According to r²SCAN, In₈ZrRu(BO₃)₁₀ (P1, No. 1) has a bulk modulus K of 176 GPa.
At the r²SCAN level, V₅ReSi₂ (P4₂/nnm, No. 134) shows a bulk modulus K of 236 GPa.
At the r²SCAN level, PbCu7Mn4AlGe3Se16 (P1) shows a bulk modulus K of 57 GPa.
At the r2SCAN+rVV10 level, Ta3Ir4Al2Sb3 (Fmm2) shows a bulk modulus K of 189 GPa.
At the r²SCAN level, Ba₃Ca₄H₁₂Cl₂ (P-6, No. 174) shows a bulk modulus K of 40 GPa.
According to r²SCAN, Ba₂La₃Al₂O₉ (I4/mmm, No. 139) has a bulk modulus K of 131 GPa.
At the r2SCAN+rVV10 level, Pd33Se4 (P4/mmm) shows a bulk modulus K of 174 GPa.
According to r²SCAN, NaLi2In3Rh4F24 (R-3) has a bulk modulus K of 45 GPa.
According to r2SCAN+rVV10, BaCaY2F10 (Cc) has a bulk modulus K of 91 GPa.
According to r²SCAN, Ni₂PtGa (P4/mmm, No. 123) has a bulk modulus K of 212 GPa.
At the r²SCAN level, CdAu₂O₄ (I4₁/a, No. 88) shows a bulk modulus K of 123 GPa.
According to r²SCAN, Pt₁₄AlGe (P4/mmm, No. 123) has a bulk modulus K of 256 GPa.
According to r2SCAN+rVV10, LiLu2AgTe4 (P-4) has a bulk modulus K of 48 GPa.
According to r²SCAN, ScHf₃TaC₅ (R-3m, No. 166) has a bulk modulus K of 238 GPa.
According to r2SCAN+rVV10, CaSnSe₂ (P4/mmm, No. 123) has a bulk modulus K of 55 GPa.
According to r²SCAN, KBa₂HfTaO₇ (P4/mmm, No. 123) has a bulk modulus K of 119 GPa.